Calculated properties

Calculations on SrCrO4 (strontium chromate) (space group I41/amd, #141) with LAK (remark: doubtful: it includes the strain energy of another functional's geometry) yield an enthalpy of formation of -2.5 eV/atom. As measured, SrCrO4 (monoclinic, P21/c) has a formation enthalpy of -1435 kJ/mol.
Calculations on a sheet of TaS2 (+2% biaxial strain in its plane) with DFT (PBEsol) yield an average nearest-neighbour interatomic distance of 2.478 Å, an out-of-plane distance between the outermost atoms of 3.079 Å, a distance from sulfur to the closest atom in its first coordination shell of 2.478 Å and a distance from sulfur to the furthest atom in its first coordination sphere of 2.478 Å.
Calculations on NaCoCrF6 (space group P42nm) with DFT (r2SCAN) yield a net magnetic moment μ of 0.7 μ_B/atom.
Calculations on a sheet of HfSnMoS6 with hybrid DFT (HSE06) (remark: doubtful: the step to a band edge, which was taken from another method's bands, may not hold here) yield an electron affinity of 5.5 eV.
With DFT (PBEsol), we obtain for vacancy-ordered double perovskite Rb2SeBr6 (space group Fm-3m) a volume of 32 Å3/atom.
With DFT (PBEsol), we obtain for HfSnSi2O8 (space group Pm, #6) a ρ_calc of 6.650 g/cc, an average nearest-neighbour interatomic distance of 1.862 Å, a unit-cell edge length a of 4.447 Å, a b of 2.966 Å, a length of lattice vector c of 9.113 Å and a conventional unit-cell parameter β of 90.00 deg.
Calculations on CdMgSe2 (space group P3m1, #156) with DFT (PBEsol) yield a lowest optical phonon frequency at Γ (imaginary shown as negative) of 40.61 cm-1.
Calculations on CdSnCu2O4 (space group C2, #5) with PBE+D3(BJ) yield an enthalpy of formation of -0.7 eV/atom.